First-principles data

Compound, Symmetry, Case, Functional, Remark, Result
"(010)-oriented β-Ga₂O₃ with a hydroxylated surface (terminal OH: 5.8 × 10¹⁴ cm⁻², bridging OH: 5.8 × 10¹⁴ cm⁻²)", -, "Ti atom (in Cl3Ti; bonded to 3 Cl, and to 3 O of the surface) of the adsorbed product of the step O-H* + TiCl4 → O-TiCl3* + HCl, adsorbed at an areal density of 0.73/nm²", PBEsol ΔSCF on r2SCAN+rVV10 geometries, "not checked against measurements; the product may have lower forms; less sure, as electrons probably drifted into a level that the hole pulls down; less sure for a transition metal in a compound", core-level Ti 2p3/2 binding-energy shift (relative to Ti bonded to 4 Cl in gaseous TiCl4) -1.68 eV
a-InGaZnO (In:Ga:Zn = 3:2:1), -, "O atom (bonded to 2 Ga and 1 Zn; 2.37 Å from the defect) at an O vacancy holding two H (charge +2; as one H on metal and a hydroxyl; the missing O was bonded to 2 In and 1 Ga; nearest metals In at 2.0 Å, In at 2.1 Å, Ga at 2.8 Å, Ga at 3.0 Å and Ga at 3.4 Å)", LAK on r2SCAN geometries, such values missed their lab check; a learned potential made the glass, quadrupole coupling C_Q of ¹⁷O 5.31 MHz
interstitial hydrogen in amorphous tin zinc oxide (Sn:Zn = 1:2), -, sample-averaged value, hybrid DFT (HSE06), "a learned potential made the glass; the activation energy is too high, to judge by measurements on In-Ga-Zn oxides", long-range migration barrier from the deepest site (charge +1) 1.25 eV
"initially bare Nb(110), after adsorbing 3.3 S per nm²", -, "reaction 1/2 S2(g) → S(surface), 0.92 nm² cell", r2SCAN+rVV10, this method missed its lab check, mean reaction energy (from zero up to this coverage) -4.44 eV; mean reaction energy (from 1.1 per nm² up to this coverage) -4.45 eV
added nitrogen atom in amorphous Mo₂C, -, "averaged over cells, tunneling neglected", RPBE + harmonic transition-state theory on rescaled r2SCAN geometries and vibrations, "not checked against measurements; a saddle's energy may be too low, if the glass itself settled; a most stable site has a host atom moved to another place, and a lower one may have been missed; a cell of the glass isn't fully settled; the settled glass's own saddles weren't calculated, which makes the barrier unsure; mostly host atoms move at a saddle, so the prefactor is poor; for H in metallic glasses such barriers are mostly above the measured ones; a learned potential made the glass; may be off by several orders of magnitude", log10 of the diffusivity in m²/s (25 °C) -44.8; log10 of the diffusivity in m²/s (100 °C) -37.1; log10 of the diffusivity in m²/s (400 °C) -23.5
hydroxylated bixbyite In₂O₃(111) with 3.4 bridging OH/nm², -, "reaction O-Sn(tBu)(NMe2)2* + H2O → O-Sn(tBu)(NMe2)(OH)* + HNMe2 (co-reactant's ligand exchange; following O-H* + Sn(tBu)(NMe2)3 → O-Sn(tBu)(NMe2)2* + HNMe2; the grafted Sn is bonded to one O of the surface), lateral cell area of 1.78 nm²", transition-state theory on HSE06-D3(BJ)//r2SCAN+rVV10, r2SCAN+rVV10 missed its lab check on barriers; a higher saddle may lie on the way, "log10 of the rate constant of crossing the barrier in s⁻¹ (from the adsorbed state, 300 °C) 2.3; log10 of the rate constant of crossing the barrier in s⁻¹ (from the adsorbed state, 400 °C) 3.8"
chlorine-covered germanium (001) 2×1 surface, -, "reaction P(SiH3)3(g) + Cl* → P(SiH3)2* + SiH3Cl(g) (exchange with a surface group; the two bonds swap partners) at a surface Sn atom next to Ge, lateral cell area of 2.56 nm²", RPBE//r2SCAN+rVV10, not checked against measurements, "activation barrier (from the adsorbed state) 0.82 eV; transition-state energy (relative to the separated reactants) 1.92 eV; reverse barrier (from the adsorbed products) 0.55 eV; overall barrier (largest rise from any state to a later one, desorption included) 1.92 eV"
amorphous In-Ga-Zn oxide (In:Ga:Zn = 1:4:1), -, "O atom (neighbours Ga at 1.85 Å (which has 4 O), Ga at 1.86 Å (4 O), In at 2.23 Å (5 O); 2.84 Å from the defect) at an O vacancy holding one H (charge +1; as H on metal; the missing O was bonded to 1 In and 2 Ga; nearest metals Ga at 2.1 Å, In at 2.5 Å, Ga at 2.6 Å, Ga at 3.2 Å and Ga at 3.4 Å)", LAK ΔSCF on r2SCAN geometries, "not checked against measurements; a learned potential made the glass; without the cell's charged background, about 0.2 eV higher per unit of positive charge", core-level O 1s binding-energy shift (relative to its element's mean in the defect-free film) 0.70 eV
reaction of GeCl₄ with CH₃CH₂OH to form GeCl₃OCH₂CH₃ and HCl in the gas phase, -, -, transition-state theory with Eckart tunneling on PW6B95-D3(BJ)//ωB97X-D3(BJ), the same calculation in ωB97M-V missed its lab check on rates, "log10 of the rate constant in cm³ molecule⁻¹ s⁻¹ (100 °C, high-pressure limit) -23.9; log10 of the rate constant in cm³ molecule⁻¹ s⁻¹ (200 °C, high-pressure limit) -22.0; log10 of the rate constant in cm³ molecule⁻¹ s⁻¹ (300 °C, high-pressure limit) -20.7; log10 of the rate constant in cm³ molecule⁻¹ s⁻¹ (400 °C, high-pressure limit) -19.7"
otherwise clean GaN(10-10), -, "reaction N2H4(g) + Cl* → N2H3* + HCl(g) (exchange with a surface group; the molecule's H atom bonds to the surface group's Cl atom, and the rest of the molecule stays on the surface) at a surface Ga atom, a neighbouring N bears H, 1.32 nm² cell", rev-vdW-DF2//r2SCAN+rVV10, not checked against measurements; a lower path may exist; the products lie above the transition state; the saddle covers only part of the step; the saddle may be that of another motion, "activation barrier (from the adsorbed state) 1.67 eV; transition-state energy (relative to the separated reactants) -0.51 eV; overall barrier (largest rise from any state to a later one, desorption included) 2.56 eV"
a-InGaZnO (In:Ga:Zn = 1:2:1), -, "O atom (bonded to 1 In, 1 Ga and 1 Zn; 3.44 Å from the defect) at an O vacancy with one H 3.5 Å away (charge -1; as H on metal; the missing O was bonded to 1 In and 2 Ga; the metals nearest to the vacant site are In at 1.5 Å, Ga at 1.7 Å, In at 2.6 Å, Ga at 2.9 Å and Ga at 3.2 Å)", LAK on r2SCAN geometries, "such values missed their lab check; a learned potential made the glass; metals trap two of the electrons, and in HSE06 such forms are almost never as stable as charge +1", quadrupole coupling C_Q of ¹⁷O 4.60 MHz
Ta₅N₆, "P6₃/mcm, no. 193", "niobium on the tantalum site, most favorable crystallographically distinct site", RPBE on r2SCAN geometries, not checked against measurements, solution energy (against bulk Nb and bulk Ta) -0.09 eV
W, Pm-3n, "Ag migration by the vacancy mechanism, on W's site, paired with a vacancy of W", DFT (r2SCAN), -, Bader charge of Ag (in the lowest state) -0.77 e; magnetic moment of Ag (in the lowest state) 0 μB; relaxation volume (in the lowest state) -6.6 Å³; shortest Ag-W distance (in the lowest state) 2.79 Å
amorphous ternary oxide containing gallium and zinc in a mole ratio of 1 to 5, -, "Ga atom (with a share of the trapped electrons; neighbours O at 1.87, 1.87 and 1.89 Å; nearest metal Ga at 2.50 Å; 1.58 Å from the defect) at an O vacancy with one H 2.3 Å away (charge -1; as H on metal; the missing O was bonded to 2 Ga and 1 Zn; the metals nearest to the vacant site are Ga at 1.6 Å, Ga at 1.8 Å, Zn at 2.5 Å, Zn at 2.9 Å and Zn at 3.3 Å)", DFT (r2SCAN), "such values missed their lab check; a learned potential made the glass; metals trap two of the electrons, and in HSE06 such forms are almost never as stable as charge +1", quadrupole coupling C_Q of ⁷¹Ga -12.1 MHz; field-gradient asymmetry η 0.45
amorphous ternary oxide containing indium and gallium in a mole ratio of 2 to 1, -, "Ga atom (bonded to 5 O; 3.99 Å from the defect) at an O vacancy (charge 0; the missing O was bonded to 4 In; nearest metals In at 1.6 Å, In at 2.2 Å, In at 2.2 Å, In at 2.6 Å and In at 3.6 Å)", DFT (r2SCAN), not checked against measurements; a learned potential made the glass; with the core hole its sign may differ, initial-state Ga 1s binding-energy shift (relative to its element's mean in the defect-free film) -0.29 eV; initial-state Ga 1s binding-energy shift (relative to the same atom without the defect) -0.02 eV
HfZrO4, Pc, "Ta on Hf's site next to a vacancy of O, polar orthorhombic phase, Hf and Zr in alternate (001) planes, charge -2, spin 1/2, on the O site with 1 Hf and 2 Zr at a mean 2.11 Å, about C1 symmetry, nucleus: Zr with 6 O at 2.03 to 2.31 Å, 3.06 Å from the atom with the most spin", r2SCAN on HSE06 geometries, hardly checked against measurements for such a metal; the isotropic part is numerically unsure by about 3 MHz; the isotropic part lacks core polarization; in a test radical the isotropic part was over 25% off the all-electron value, isotropic ⁹¹Zr hyperfine coupling a -25.3 MHz
amorphous SiO₂ with 4.1 OH/nm², -, "band of the O-H stretch of OH bonded to Si (2 modes per cell) at the reacting site after the step O-H* + O-HfBr3* → (O)2HfBr2* + HBr (earlier: HfBr4 binds at O-H and loses Br as HBr), A_cell = 1.5 nm²", r2SCAN+rVV10, "such values missed their lab check in r2SCAN+rVV10; one small patch, and a learned potential made the glass; the product may have lower forms", harmonic wavenumber (intensity-weighted mean) 3826 cm-1; anharmonic wavenumber (Morse estimate) 3639 cm-1; harmonic wavenumber with D in place of H 2786 cm-1
"Mo(110)-(2×1)-O, 0.5 ML O in threefold hollow sites", -, "one impact of a neutral 25 eV Xe atom, normal impact, aimed 0.1 Å from the top Mo atom, perpendicular distances of the path 1.77 Å to O 1.1 Å above the top and 1.78 Å to O 1.1 Å above the top, slab temperature 0 K, depth zero at the host's highest atom, positive into the slab, negative above", r2SCAN molecular dynamics, "one trajectory, not a mean", distance from the projectile to its nearest atom (at 73.3 fs) 2.68 Å; distance from the projectile to its nearest atom (at 115.2 fs) 2.59 Å; distance from the projectile to its nearest atom (at 199.2 fs) 2.94 Å; distance from the projectile to its nearest atom (at 282.2 fs) 3.45 Å; distance from the projectile to its nearest atom (at 360.2 fs) 3.84 Å; distance from the projectile to its nearest atom (at 444.2 fs) 4.59 Å
reaction Ir(MeCp)(chd)* → Ir(cyclo[CH2CHCHCHCHCH])(MeCp)* + H* on Ir(211) precovered with 7.7 CO per nm², -, "1.82 nm² cell, chd: 1,3-cyclohexadiene", harmonic transition-state theory on r2SCAN+rVV10//rev-vdW-DF2, "the same calculation in rev-vdW-DF2 missed its lab check on clean surfaces' barriers; an adsorbate's ring lies on the surface, and has nearly left its metal; may be too fast, as any rise to the separated fragments isn't counted", log10 of the forward rate constant in s⁻¹ (200 °C) 13.0; log10 of the forward rate constant in s⁻¹ (300 °C) 13.1; log10 of the forward rate constant in s⁻¹ (400 °C) 13.1
chlorinated alpha-Al₂O₃ (0001) with 5.1 terminal Cl per nm² plus 5.1 bridging OH per nm², -, "surface O atom (bonded to 3 Al, and to Al of the adsorbate; 2.7 Å below the adsorbate-free surface's top heavy atom) beside the adsorbed product of the step O-H* + AlMe2(OiPr) → O-AlMe(OiPr)* + CH4, adsorbed at an areal density of 0.73/nm²", r2SCAN+rVV10, the product may have lower forms, shortest bond length O-Al 1.81 Å; longest bond length O-Al 1.96 Å; bond length O-Al (to the adsorbate) 2.20 Å
wurtzite ZnO(0001) sandwiched between short-circuited Hf(0001) electrodes, -, "8 cation planes, hcp Hf clamped to the film's in-plane lattice parameter, single-domain film", LDA on r2SCAN+rVV10 geometries, "the same calculation in HSE06 missed its lab check; an interface reacted; sensitive to the k-mesh; a band edge is near the Fermi level in r2SCAN+rVV10, so carriers may spill into the film", electron barrier (interface that the polarization points away from) -0.44 eV; electron barrier (interface that the polarization points toward) -0.22 eV; hole barrier (interface that the polarization points away from) 1.19 eV; hole barrier (interface that the polarization points toward) 0.97 eV
reaction Cu(iPr-amd)* → Cu* + iPr-amd* on Al/Cu-terminated θ-CuAl2(101), -, "iPr-amd: N,N'-diisopropylacetamidinate", harmonic transition-state theory on rev-vdW-DF2, this method missed its lab check on barriers; the saddle has no imaginary mode on a rigid slab, "log10 of the forward rate constant in s⁻¹ (200 °C) 7.9; log10 of the forward rate constant in s⁻¹ (300 °C) 8.7; log10 of the forward rate constant in s⁻¹ (400 °C) 9.3; log10 of the backward rate constant in s⁻¹ (300 °C, per site at unit coverages) 7.4; log10 of the reaction probability per collision from the gas (300 °C) 0.0"
substitution step from [TeO(OH)₂(H₂O)₂] + H₃PO₄ to [Te(H₂PO₄)(OH)₃(H₂O)] + H₂O in water, -, "ligand, in any protonation state: phosphate", r2SCAN-D4/SMD//B3LYP-D4 with 12 explicit outer waters, "not checked against measurements, and ωB97M-V/SMD's mean absolute error on binding constants is 2.5 log units", log10 of the equilibrium constant at 25 °C -1.7
4H-silicon carbide, -, "carbon-on-silicon antisite defect next to the silicon vacancy, ground-state configuration in each charge state", hybrid DFT (HSE06), the spin is unsure; not checked against measurements, change in formation energy at a hydrostatic volume change of -1.5% (charge 0) -156 meV; change in formation energy at a hydrostatic volume change of +1.5% (charge 0) 136 meV; change in formation energy at -2% biaxial strain in the (001) plane (charge 0) -475 meV; change in formation energy at +2% biaxial strain in the (001) plane (charge 0) 264 meV; change in formation energy at -1% strain under uniaxial stress along [100] in the most favourable orientation (charge 0) -93 meV; change in formation energy at +1% strain under uniaxial stress along [100] in the most favourable orientation (charge 0) 45 meV
V_N–F pair near the Si₃N₄/GaN heterointerface on the polar faces, -, "1.4 Å inside GaN from interface 1, Si₃N₄/GaN on the (0001) Ga face", DFT (r2SCAN), one site in one model; shallow levels aren't counted, stable charge with the Fermi level at the VBM of GaN 2 e; stable charge with the Fermi level at the CBM of GaN 0.00 e
bare (101̄0) surface of wurtzite ZnO, -, "reaction Ta(NMe2)5 → Ta(NMe2)4* + NMe2* (dissociative adsorption), lateral cell area of 1.34 nm²", r2SCAN+rVV10, not checked against measurements, adsorption energy before reaction (negative if bound) -2.50 eV; reaction energy (from the separated reactants to the product) -2.99 eV
splitting of surface-bound CH₃CH₂I into surface-bound CH₂CH₂I and H on the ruthenium (0001) surface already carrying 1.9 cyclopentadienyl ligands per square nanometer, -, lateral cell area: 1.59 nm², r2SCAN+rVV10//rev-vdW-DF2, the same calculation in rev-vdW-DF2 missed its lab check on clean surfaces' barriers; the saddle is mainly another motion than the bond's breaking; a reactant or product has no intact minimum; further bonds break past the saddle, activation barrier from the adsorbed reactant 0.16 eV
"1.4×10²¹ cm⁻³ Cd-doped InAlP₂ (P-4m2 host, In-site dopant fraction 12.5%)", -, "non-SOC calculation, ordered alloy host at its undoped r2SCAN lattice constants, periodic neutral impurity array", HSE06 on r2SCAN geometries, not checked against measurements, Fermi level below the valence band edge (undoped host with as many holes in rigid bands) 0.306 eV; density of states at the Fermi level (undoped host with as many holes in rigid bands) 9e+21 per eV per cm³
"SiH₃N(CH₃)₂* → SiH₂N(CH₃)₂* + H* on NiSi₂(111), Si-terminated, 1.7 PF₃ nm⁻² precoverage", -, lateral cell area: 1.15 nm², optB88-vdW//rev-vdW-DF2, "the same calculation in rev-vdW-DF2 missed its lab check on clean surfaces' barriers; the barrier may be too high, as the path starts above the reactants' lowest state; the saddle has no imaginary mode on a rigid slab; any barrier to entering the layer is left out", energy of the transition state relative to the gas-phase reactant -0.81 eV
diffusion of the interstitial O along the Σ7 (321)[-111] symmetric tilt grain boundary in CsCl-type RuAl, -, -, DFT (r2SCAN), not checked against measurements, segregation energy from the same defect in bulk RuAl (negative if bound) -1.00 eV
c-boron nitride, -, "oxygen on the nitrogen site next to sulfur on the nitrogen site, charge +1, spin 1/2, about Cs symmetry, nucleus: B with 3 N at 1.53 to 1.54 Å and 1 S at 1.79 Å, 2.95 Å from the atom with the most spin, mean of 2 alike", DD-PBE0 on HSE06 geometries, this charge is never the stable one, isotropic ¹¹B hyperfine coupling a 6.42 MHz; axial ¹¹B hyperfine coupling b (A∥ = a + 2b) 1.67 MHz; quadrupole coupling eQVzz/h of ¹¹B 0.90 MHz; net spin on the atom (in its Voronoi cell) 0.019 electrons
the first transition state in the aqueous oxidation of the Si-Si bond of SiH2-SiH2 in the ring SiH2(SiH2)4 (a cluster model of amorphous silicon) by H2O2, -, "3 further explicit waters, etchant at 1 mol/L, multistep oxidation; at this point: Si-O forms and 2 H transfers", ωB97M-V/SMD//B3LYP-D4, -, Si-Si Wiberg bond order (bond to the leaving group) 0.95; intrinsic atomic orbital charge on the central Si 0.34 e; intrinsic atomic orbital charge on the leaving Si 0.19 e; Si-O Wiberg bond order (forming bond) 0.23